DFT results

With PBE, we obtain for the (010) surface of orthorhombic titanium oxide (TiO2) (space group Pnma, #62) (3.7 Å film) a surface energy γ of 0.3 J/m². In experiments on TiO2 (rutile, P42/mnm), the mean surface energy is 2.2 J/m² (anhydrous surface).
Calculations on Ga5AlSb6 (space group Cm) with PBE yield a unit-cell edge length a of 22.82 Å, a b-axis lattice constant of 4.405 Å, a cell length c of 7.610 Å, a density of 5.091 g cm⁻³, an average distance from each atom to its closest neighbor of 2.691 Å and a conventional-cell β of 109.4 degrees.
Calculations on a two-dimensional crystal of rhombohedral Ga2TeSe (space group R3m, #160) (3 layers) with rSCAN (remark: doubtful) yield a valence band maximum below the vacuum level of 4.7 eV.
With PBEsol, we obtain for alpha-NiS (space group P63/mmc) a density of states within about 0.4 eV of the Fermi energy of 0.701 states/eV per atom.
With HSE06@PBE, we obtain for a (010)-oriented film of hafnium zirconium oxide (HfZrO4) (about 10 Å thick (on the ordered crystal's own axes), with Se for the outermost O) a valence band maximum below the vacuum level of 7.0 eV.
With PBE+D3(BJ), we obtain for In4Se3S (space group R3m) an electron effective mass of 0.07 m_e.
With HSE06@PBE, we obtain for wolframite-type InTaO4 a calculated largest spacing between adjacent energy levels near the Fermi level of 5.511 eV and a calculated gap between the highest occupied and lowest unoccupied levels of 5.511 eV.
With PBEsol, we obtain for the (110) surface of B20 PtAl (space group P213) (3.4 Å film) an average distance from each atom to its closest neighbor of 2.451 Å, a film thickness measured between the outermost atomic centers of 2.921 Å and a minimum interatomic distance of 2.409 Å.
Calculations on the (001) surface of Ta2NbGe6 (space group C222) (6.8 Å film) with vdW-DF-cx yield a density of states within about 0.2 eV of the Fermi energy of 0.935 states/eV per atom.
Calculations on orthorhombic KRbMg4As2S2 (space group C222, #21) with PET-MAD-S 1.6 (machine-learned potential) yield a heat of formation of -1.0 eV per atom.
With PBE, we obtain for the (110) surface of LuNbO4 (space group I41/amd) (7.6 Å film) a calculated Eg (direct) of 3.576 eV.
Calculations on the (110) surface of monoclinic SiGe (space group C2/c, #15) (9.9 Å film, hydrogen-capped) with AM05 yield an EA of 3.2 eV.